With r2SCAN, we obtain for the (210) facet of triclinic Sn5O6 (P-1, no. 2) (remark: perhaps lowered by a distortion) a surface energy of 0.42 J/m².

With r2SCAN, we obtain for the (151) facet of C49 TiSi2 (Cmcm, no. 63) a surface energy of 1.75 J/m².

With HSE06, we obtain for ZrTaN3 (Pnma) a calculated band gap of 0.47 eV.

Calculations on orthorhombic CuYBaTe3 (Cmcm, no. 63) with r2SCAN yield a net magnetic moment of 0.00 μB per atom.

With RPBE, we obtain for the (211) facet of cubic Pd3EuO4 (Pm-3n, no. 223) an adsorption energy of CO by RPBE of -1.45 eV.

Calculations on orthorhombic RuTe2 with r²SCAN+rVV10 yield a net magnetic moment of 0.00 μB per atom.

With HSE06, we obtain for tetragonal GeSi7 (I-42m, no. 121) a calculated least direct gap of 1.23 eV and a calculated band gap with spin-orbit coupling of 1.02 eV.

Calculations on monoclinic SrBa2As2S6 (Cc, no. 9) with HSE06 yield a calculated band gap of 3.03 eV.

Calculations on Se in dilute solid solution in orthorhombic Cu24Ge7Se (Imm2, no. 44) with PBEsol yield a heat of solution of the dopant of 0.52 eV, a heat of solution of the dopant at saturation of 0.95 eV, a change of volume by one atom of the dopant of 3.9 Å³ and a binding energy of the dopant with a vacancy of 0.25 eV.

Calculations on the (11-1) facet of triclinic CdNa8Sb2O10 (P-1, no. 2) with r2SCAN yield a surface energy of 0.67 J/m².

Calculations on Cs3Na2CuAs2 (P63/mmc) with r²SCAN+rVV10 yield a volume of 34.0 Å³ per atom.

Calculations on the (100) facet of cubic La4Si3 (I-43d, no. 220) with r²SCAN+rVV10 yield a work function of 2.10 eV.

With r²SCAN+rVV10, we obtain for tetragonal YBa2O3 (P4/nmm, no. 129) a density of 5.03 g/cm³, an energy above competing phases of 23 meV/atom, a cohesive energy of 5.94 eV/atom and a states at Fermi level of 0.19 per eV per atom.

Calculations on trigonal Mg2Sc (P-3m1, no. 164) with r2SCAN yield a shear modulus of 17 GPa and a Young's modulus of 45 GPa.

With r2SCAN, we obtain for HgScAlSiO6 (C2) a shear modulus of 50 GPa and a Young's modulus of 131 GPa.

With r²SCAN+U, we obtain for Ni5O6 (C2/m) a bulk modulus of 165 GPa.